Simulation summary

CaF2 (No. 225) was studied in r²SCAN, where its temperature coefficient of the valence band edge at 300 K (fixed lattice) equals 0.78 meV/K, its zero-point shift ΔE_VBM without lattice expansion equals 465 meV and its fixed-lattice ΔE_VBM(300 K) equals 580 meV.
Within r²SCAN, ferroelectric Sn2P2S6 is found to have a conduction band edge slope dE_c/dT at 300 K with fixed lattice parameters of -0.47 meV/K, a zero-point renormalization of the conduction band minimum at fixed lattice parameters of -86 meV and an electron–phonon renormalisation of the conduction band minimum at 300 K with fixed lattice parameters of -192 meV.
Within r²SCAN, Sn(SeO3)2 (No. 14) is found to have a temperature coefficient of the valence band edge at 300 K (fixed lattice) of 0.56 meV/K, a zero-point shift ΔE_VBM without lattice expansion of 274 meV and a fixed-lattice ΔE_VBM(300 K) of 390 meV.
Within r²SCAN, cassiterite (SnO2) is found to have a conduction band edge slope dE_c/dT at 300 K with fixed lattice parameters of -0.14 meV/K, a zero-point renormalization of the conduction band minimum at fixed lattice parameters of -102 meV and an electron–phonon renormalisation of the conduction band minimum at 300 K with fixed lattice parameters of -124 meV.
Within r²SCAN, Al2CO (No. 166) is found to have a conduction band edge slope dE_c/dT at 300 K with fixed lattice parameters of -0.26 meV/K, a zero-point renormalization of the conduction band minimum at fixed lattice parameters of -187 meV and an electron–phonon renormalisation of the conduction band minimum at 300 K with fixed lattice parameters of -224 meV.
Within r²SCAN, InAlO3 (P63/mmc) is found to have a conduction band edge slope dE_c/dT at 300 K with fixed lattice parameters of -0.23 meV/K, a zero-point renormalization of the conduction band minimum at fixed lattice parameters of -153 meV and an electron–phonon renormalisation of the conduction band minimum at 300 K with fixed lattice parameters of -186 meV.
delafossite PrCuO2 was studied in r²SCAN, where its temperature coefficient of the valence band edge at 300 K (fixed lattice) equals 0.27 meV/K, its zero-point shift ΔE_VBM without lattice expansion equals 158 meV and its fixed-lattice ΔE_VBM(300 K) equals 200 meV.
Within r²SCAN, rhombohedral YOF (R-3m) is found to have a temperature coefficient of the valence band edge at 300 K (fixed lattice) of 0.40 meV/K, a zero-point shift ΔE_VBM without lattice expansion of 361 meV and a fixed-lattice ΔE_VBM(300 K) of 421 meV.